Calculated properties

formula, symmetry, case, method, remark, result
reaction Mo((CH3)3CN)2(N(CH3)2)(NH)* → Mo((CH3)3CN)2(N(CH3)2)* + NH* on Mo/N-terminated β-Mo2N(001), -, -, RPBE//rev-vdW-DF2, this method puts whole depositions too far uphill; the program warned about an electronic state, reaction energy at infinite separation of the adsorbed species -0.06 eV
"2L-PtS2 (antiparallel, AbC AcB → AbC BaC sliding)", -, "biaxially strained by +4%, stacking written from the bottom layer up, anion sites capitalized", r²SCAN+rVV10, this method missed its lab check, shear domain wall thickness in the FK model 3.23 nm
amorphous In-Zn mixed oxide with a molar In-to-Zn ratio of 1:1, -, "O atom (bonded to 2 In and 2 Zn; 2.98 Å from the defect) at an O vacancy (charge 0; the missing O was bonded to 2 In and 1 Zn; nearest metals In at 1.7 Å, Zn at 1.7 Å, In at 1.8 Å, Zn at 3.4 Å and Zn at 3.5 Å)", DFT-r2SCAN, such values missed their lab check; a learned potential made the glass, C_Q (e²qQ/h) of ¹⁷O 1.47 MHz; electric field gradient asymmetry parameter 0.52
amorphous In-Ga-Zn-O (In:Ga:Zn = 2:2:1), -, "O atom (bonded to 3 In and 1 Ga; 3.79 Å from the defect) at interstitial H (charge -1; as H on metal; nearest metals Zn at 1.9 Å, In at 1.9 Å, In at 2.1 Å, In at 3.2 Å and In at 3.3 Å)", HSE06 on r²SCAN geometries, such values missed their lab check; a learned potential made the glass; usually not the lowest form at this charge, C_Q (e²qQ/h) of ¹⁷O -2.83 MHz
amorphous In-Ga-Zn oxide (In:Ga:Zn = 4:1:1), -, "O atom (bonded to 2 In and 2 Zn; 3.68 Å from the defect) at an O vacancy holding one H (charge -1; as H on metal; the missing O was bonded to 2 In, 1 Ga and 1 Zn; nearest metals Zn at 1.8 Å, In at 1.8 Å, Zn at 2.5 Å, In at 2.7 Å and In at 3.5 Å)", DFT-r2SCAN, "not checked against measurements; a learned potential made the glass; it may ionize in a larger cell; metals trap two of the electrons, and in HSE06 such forms are almost never as stable as charge +1; without the cell's charged background, about 0.2 eV higher per unit of positive charge; with the core hole its sign may differ", "initial-state O 1s core-level shift (CLS) from the mean O binding energy in the defect-free film 0.07 eV; initial-state contribution to the O 1s binding energy shift, referenced to the same atom with no defect present 0.03 eV"
anatase TiO2 co-doped with 1 Ca substituting for Ti and 2 interstitial H per 8 formula units, -, "minimum-energy configuration among those examined, symmetry P1, at zero applied stress, ideal anatase axes ordered a ≤ b", DFT-PBEsol, "not checked against measurements; the cell is polar, so this may be a frozen ferroelectric's response; includes local shifts around the defects", point-charge polarization with formal ionic charges 7.6 μC/cm2
Sn at the Σ11 (332)[1-10] symmetric tilt grain boundary in bcc Mo, -, "most stable site, one solute atom per 0.93 nm²", DFT-r2SCAN, -, smallest Sn-Mo spacing around the Sn solute 2.77 Å; Bader charge on the Sn solute atom -0.16 e; volume of the Voronoi polyhedron around the Sn solute 18.6 Å³
LuPtGa, "Pnma, #62", "at the r2SCAN equilibrium geometry, lattice constants ordered b < a < c", r²SCAN+SOC + Boltzmann transport with a constant mean free path, the same calculation in r2SCAN missed its lab check; so anisotropic that a polycrystal's value can lie far from the mean, Hall carrier concentration nH at 295 K (from the magnitude of the mean RH) 13.1 ×10²² cm⁻³; Hall mobility per nanometre of carrier mean free path (T = 295 K) 0.302 cm² V⁻¹ s⁻¹
"vacancy-compensated Ca-doped wurtzite Al0.75Sc0.25N (Ca on 6.25% of cation sites, vacancies on 2.08% of N sites)", -, "stress-free, Al33Sc12Ca3N47 SQS supercell, one configuration", DFT (LDA), the same calculation in HSE06 missed its lab check, calculated bandgap (counting any defect levels) 2.19 eV
clean Cu(111), -, "bis(dimethylamino)dimethylsilane adsorbed, 0.88 nm² periodic slab model", r²SCAN+rVV10, -, "adsorption energy for molecular (undissociated) adsorption, negative if favorable -1.16 eV"
elemental silicon, "Fd-3m, #227", equitriaxial tensile stress state, RPBE, not checked against measurements, theoretical isotropic tensile strength σth (first peak in true stress) 13.3 GPa; mean linear strain ε_eng at σ_peak 14 %
CNCO* fragmentation step giving CN* + CO* on an Ru(10-15) slab, -, -, harmonic transition-state theory on optB88-vdW//rev-vdW-DF2, the same calculation in rev-vdW-DF2 missed its lab check on barriers; no saddle was found on the path, "base-10 logarithm of the forward reaction rate constant in s⁻¹ at 200 °C 13.0; base-10 logarithm of the forward reaction rate constant in s⁻¹ at 300 °C 13.1; base-10 logarithm of the forward reaction rate constant in s⁻¹ at 400 °C 13.1; lg(k_rev/s⁻¹) at 300 °C, site-normalised, unit coverages -0.2"